According to PBE+SOC, Al1 As1 In4 Sb4 (P1) (remark: doubtful: it includes the strain energy of another functional's geometry) has an energy of mixing from In4AlSb5 and In4AlAs5 in the I-4 structure of 6.446 meV/atom.